Simulation summary

| crystal | symmetry | theory | average volume per atom [Å3/atom] |
|---|---|---|---|
| Rb<sub>2</sub>PtPo<sub>2</sub> | #71 | r2SCAN+rVV10 | 37 |
| LaNiGa<sub>6</sub> intermetallic | #123 | DFT-r2SCAN | 18 |
| iron indium uranium selenide (FeInUSe<sub>3</sub>) | #63 | r2SCAN+rVV10 | 26 |
| SnW(PO<sub>4</sub>)<sub>2</sub> | #12 | r2SCAN+U | 13 |
| Ca<sub>5</sub>Rh<sub>2</sub>Bi intermetallic | #140 | DFT-r2SCAN | 28 |
| calcium indium tin phosphide (Ca<sub>4</sub>InSnP<sub>2</sub>) | #38 | r2SCAN+rVV10 | 28 |
| scandium oxide (Sc<sub>3</sub>O) | #182 | DFT-r2SCAN | 18 |
| C12H16N2 | P21/c | r2SCAN+rVV10 | 9 |
| Sr2As6O11 | P1 | DFT-r2SCAN | 16 |
| Sc<sub>6</sub>CO<sub>3</sub>N<sub>2</sub> | #12 | DFT-r2SCAN | 11 |
| scandium zirconium selenide (ScZrSe<sub>2</sub>) | #44 | DFT-r2SCAN | 20 |
| Tl2Sr3O6 | Pbam | DFT-r2SCAN | 16 |